Simulation summary

When Re substituting for Sb in Cu3SbSe4 (I-42m) (1 in 4) is calculated with HSE06 (remark: doubtful: the run may have ended in a false, metastable or unconverged electronic or spin state), the electronic DOS in a window of about ±0.4 eV centered on the Fermi energy is 0.147 states/eV per atom.
When MnFeAl2(100) surface (I-4m2, no. 119) (film 7.2 angstroms in thickness) is calculated with TASK, the work function Φ is 4.16 eV.
We ran r2SCAN on a neutral oxygen monovacancy (site 3 of 4) in Ba2YB2O6Cl (P21/m, no. 11) (48-atom cell, chemical potentials of the pure elements) and found that its E_f is 6.66 eV.
We ran HISS on BaAl2Te4(101) surface (P4/nbm, no. 125) (film 13.1 angstroms in thickness) and found that its CBM depth below vacuum is 3.38 eV.
We ran optB88-vdW on a neutral tin monovacancy in SnZrO3 (R-3, no. 148) (40-atom cell, chemical potentials of the pure elements) (remark: doubtful: it includes the strain energy of another functional's geometry) and found that its E_f is 4.40 eV.
When Y5Ir4Ni(110) surface (P4/mmm, no. 123) (film 9.4 angstroms in thickness) is calculated with BLYP (remark: doubtful: it includes the strain energy of another functional's geometry), the surface formation energy is 1.03 J/m^2.
When Zn substituting for Mg in MgIrP (Pnma) (1 in 8) is calculated with HSE06, the electronic DOS in a window of about ±0.4 eV centered on the Fermi energy is 0.175 states/eV per atom.
When ZrPtNi4 (F-43m, no. 216) is calculated with TM, the atomic volume is 12.6 Å³/atom.